| Crystal | Space group | Case | Theory | Remark | Result |
|---|---|---|---|---|---|
| ordered Hf0.5Zr0.5O2 | Pc | Co_Hf defect, μ_tot(q = -1) = 4 μB, μ_tot(q = -2) = 3 μB | HISS | such values missed their lab check | vertical emission energy if radiative (electron capture at charge -1) 3.03 eV; vertical photoionization energy (electron release from charge -2) 5.37 eV |
| amorphous HfO2 surface with an OH density of 6.7 nm⁻² | - | reaction O-H* + HfCp(NMe2)3 → O-Hf(C5H5)(NMe2)2* + HNMe2 (HfCp(NMe2)3 = (cyclopentadienyl)tris(dimethylamido)hafnium) at a full inhibitor layer of iodoethane (bound by EtI → C2H5* + I*; 1.7 per nm²), surface cell area 1.19 nm², p = 10 Pa | transition-state theory on HSE06-D3(BJ)//r2SCAN+rVV10 | not checked against measurements; a spectator ligand has slipped on or left its metal; from a constrained structure, not a true saddle; one patch of a glass that a learned potential made; with estimated vibrations | log10 of the reverse rate constant in s⁻¹ (250 °C) 6.8 |
| gas-phase reaction SnI4 + NH3 → SnI3(NH2) + HI | - | - | CCSD(T)//PBE0-D3(BJ) | not checked against measurements | reaction enthalpy at 298 K 98.3 kJ/mol |
| Be2Nb3 | P4/mbm | relaxed using the r2SCAN functional | r2SCAN + spin-orbit coupling + Boltzmann transport with a constant mean free path | the same calculation in r2SCAN missed its lab check | apparent carrier density from the size of the mean Hall coefficient at 295 K 2.84 ×10²² cm⁻³; Hall mobility at 295 K per nm of mean free path 2.32 cm²/(V s) |
| wurtzite BeO | P63mc | P on Be's site, charge +3, no free-carrier scattering, 1e20 defects/cm³ | HSE06 (partly with r2SCAN force constants) + T-matrix and Boltzmann transport | the same calculation in r2SCAN missed its lab check on dopants that give free carriers; the defect's scattering is probably a little low; from a small supercell, whose images affect the defect strongly; the force constants are rough | mean phonon-defect scattering rate (3 THz) 1.1 ns⁻¹; mean phonon-defect scattering rate (4 THz) 4.5 ns⁻¹; mean phonon-defect scattering rate (6 THz) 53 ns⁻¹; mean phonon-defect scattering rate (8 THz) 260 ns⁻¹; mean phonon-defect scattering rate (12 THz) 190 ns⁻¹; mean phonon-defect scattering rate (16 THz) 190 ns⁻¹ |
| amorphous Ga2O3 | - | Ga atom (neighbours O at 1.85, 1.88 and 1.89 Å; H at 2.06 Å; nearest metal Ga at 2.71 Å; 1.79 Å from the defect) with the most spin in its sphere at an O vacancy holding one H (charge 0; as H on metal; the missing O was bonded to 3 Ga; nearest metals Ga at 1.6 Å, Ga at 1.8 Å, Ga at 2.0 Å, Ga at 3.2 Å and Ga at 3.4 Å) | HSE06 on r2SCAN geometries | a learned potential made the glass; this form is never the stable one in HSE06 | net s spin on the atom (in its PAW sphere) 0.066 electrons; net p spin on the atom (in its PAW sphere) 0.064 electrons; net d spin on the atom (in its PAW sphere) 0.012 electrons |
| reaction Ir(CH2CHCHCH2)(Cp)* + O* → Ir(cyclo[CCHCHCHCH])(CH2CHCHCH2)* + OH* on Ir(211) | - | - | r2SCAN+rVV10//rev-vdW-DF2 | the same calculation in rev-vdW-DF2 missed its lab check; the barrier may be far too high, as the path may not begin at the reactant's lowest pose | activation barrier from the separately adsorbed reactants 1.49 eV |
| an O vacancy with added 2 F near the interface of amorphous SiO2 on amorphous InGaZnO4 | - | 0.3 Å into the amorphous SiO2 from interface 1 | HSE06 | one site in one model; a nearby site is lower; a lower state of another sort isn't counted; includes a wider rearrangement of the stack; not checked against measurements | binding energy (positive if bound) relative to 2 separate atoms of interstitial F 3.8 Å into the amorphous SiO2 (Fermi level at the VBM of amorphous InGaZnO4) 1.86 eV |
| A-La2O3 | - | Cd_La defect | DD-RSH-CAM | r2SCAN misplaces the host's 4f levels; the host's gap may be too wide; this method missed its lab check | transition level above valence band (+1/-1) 2.06 eV; transition level below conduction band (+1/-1) 4.22 eV; transition level above valence band (-1/-3) 4.99 eV; transition level below conduction band (-1/-3) 1.29 eV |
| orthorhombic Pca2_1 Hf0.5Zr0.5O2 with Y and Ge on 6.25% and 3.12% of the cation sites and compensating V_O on 1.56% of the O sites | - | 0 GPa, Zr15Hf14Y2GeO63 quasirandom supercell, single configuration | HSE06 | not checked against measurements | mean optical permittivity 4.46 |
| amorphous InGaZnO4 | - | Ga atom (with a share of the trapped electrons; neighbours O at 1.90, 1.91, 1.92 and 2.32 Å; nearest metal Ga at 2.71 Å; 1.67 Å from the defect) at an O vacancy (charge 0; the missing O was bonded to 1 In, 2 Ga and 1 Zn; nearest metals Ga at 1.5 Å, Ga at 1.7 Å, Zn at 2.2 Å, In at 2.4 Å and Ga at 3.5 Å) | r²SCAN | not checked against measurements; a learned potential made the glass; with the core hole its sign may differ | initial-state Ga 1s binding-energy shift (relative to its element's mean in the defect-free film) 0.49 eV; initial-state Ga 1s binding-energy shift (relative to the same atom without the defect) 0.11 eV |
| gaseous C2H | - | name: ethynyl radical | ωB97X-D3(BJ) | - | C-C distance 1.200 Å; C-H bond length 1.067 Å; C-C-H angle 180 degrees |
| amorphous InGaZnO_x (In/Ga/Zn molar ratio 1/1/2) | - | O atom (bonded to 1 In, 1 Ga and 1 Zn; 3.31 Å from the defect) at interstitial H (charge +1; as a hydroxyl; nearest metals Zn at 2.3 Å, In at 2.6 Å, In at 2.8 Å, Ga at 2.8 Å and Zn at 3.3 Å) | r²SCAN | not checked against measurements; a learned potential made the glass; without the cell's charged background, about 0.2 eV higher per unit of positive charge; with the core hole its sign may differ | initial-state O 1s binding-energy shift (relative to its element's mean in the defect-free film) -0.28 eV; initial-state O 1s binding-energy shift (relative to the same atom without the defect) 0.14 eV |
| Si | Fd-3m | Se on Si's site at the extrinsic stacking fault on (111), charge 0, relative to its site in the bulk | PBEsol on rescaled r2SCAN geometries (VASP) | not checked against measurements | site energy (1.2 Å from the fault's middle, in cubic stacking) -0.058 eV; site energy (2.0 Å from the fault's middle, in hexagonal stacking) 0.061 eV; site energy (5.1 Å from the fault's middle, in cubic stacking) -0.089 eV |
| Rh self-diffusion along the Σ7 (321)[-111] symmetric tilt grain boundary in fcc Rh | - | - | PBEsol | the same calculation in r2SCAN missed its lab check | formation energy of the Rh vacancy 1.14 eV; formation energy of the Rh self-interstitial 1.87 eV |
| the gas-phase reaction RuO4 + Si(OH)(NH2)3 → RuO3(OSi(NH2)3)(OH) | - | second reactant: a molecular model of a silanol on nitride; surface modeled: silicon nitride | PW6B95-D3(BJ)//ωB97X-D3(BJ) | not checked against measurements | activation enthalpy at 298 K (from separated reactants, singlet path) 111.5 kJ/mol |
| adsorbed N2H4 on W(110) | - | - | rev-vdW-DF2 | - | shortest bond from adsorbate N to surface W 2.29 Å; N-H bond length within the adsorbate 1.03 Å; N-N bond length within the adsorbate 1.47 Å |
| surface reaction CHCCHCCH_ads → CHCCH_ads + CHC_ads over Mo(110) | - | - | non-spin-polarized r2SCAN+rVV10//rev-vdW-DF2 | the same calculation in rev-vdW-DF2 missed its lab check; these minima needn't be the lowest | forward barrier from the local minimum just before the transition state 0.917 eV; reverse barrier from the local minimum just after the transition state 0.075 eV |
| the gas-phase reaction Te(OMe)2 + H2O → Te(OH)(OMe) + MeOH | - | - | r2SCAN-D4//PBE0-D3(BJ) | not checked against measurements | reaction enthalpy at 298 K 8.3 kJ/mol |
| decomposition of adsorbed SiCl2N(C(CH3)(NCH3))(CH3) to adsorbed N,N'-dimethylacetamidinate and adsorbed SiCl2 over the Ni/Si-terminated (111) surface of NiSi | - | Me-amd: N,N'-dimethylacetamidinate | harmonic transition-state theory on optB88-vdW//rev-vdW-DF2 | the same calculation in rev-vdW-DF2 missed its lab check on barriers | log10 of the forward rate constant in s⁻¹ (200 °C) 7.6; log10 of the forward rate constant in s⁻¹ (300 °C) 8.7; log10 of the forward rate constant in s⁻¹ (400 °C) 9.4; log10 of the backward rate constant in s⁻¹ (300 °C, per site at unit coverages) 5.5 |
| the reaction SiCl2N(CH3)2* → N(CH3)2* + SiCl2* on Si-terminated tetragonal MoSi2(112) | - | - | rev-vdW-DF2 | not checked against measurements | reaction energy (each species adsorbed separately) 0.25 eV |
| amorphous In-Zn oxide (In:Zn = 1:2) | - | O atom (bonded to 1 In and 3 Zn; 3.42 Å from the defect) at interstitial H (charge -1; as H on metal; nearest metals Zn at 1.6 Å, In at 2.0 Å, Zn at 2.3 Å, Zn at 2.8 Å and In at 3.3 Å) | r²SCAN | not checked against measurements; a learned potential made the glass; usually not the lowest form at this charge; without the cell's charged background, about 0.2 eV higher per unit of positive charge; with the core hole its sign may differ | initial-state O 1s binding-energy shift (relative to its element's mean in the defect-free film) 0.13 eV; initial-state O 1s binding-energy shift (relative to the same atom without the defect) -0.07 eV |
| α-cristobalite SiO2(101) surface with 4.9 single silanol groups per nm² | - | C atom (in a molecule with no bond to the surface; bonded to 3 H and C; one of 2 alike) of intact adsorbed SiMe3(NEt2), adsorbed at a surface density of 0.61 × 10¹⁴ per cm² | r2SCAN+rVV10 | - | bond length C-H 1.09 Å; bond length C-C 1.52 Å; height above the adsorbate-free surface's top heavy atom 2.6 Å |
| gas-phase reaction Ir(acac)(chd) + H2 → IrH(chd) + Hacac | - | acac: acetylacetonato, chd: 1,3-cyclohexadiene | transition-state theory on PBE0-D3(BJ)//ωB97M-V | not checked against measurements; the saddle lies below the separated products; oxidative addition wasn't searched | log10 of the rate per molecule in s⁻¹ under 100 Pa of the co-reactant (200 °C) -7.0; log10 of the rate per molecule in s⁻¹ under 100 Pa of the co-reactant (300 °C) -5.1; log10 of the rate per molecule in s⁻¹ under 100 Pa of the co-reactant (400 °C) -3.8 |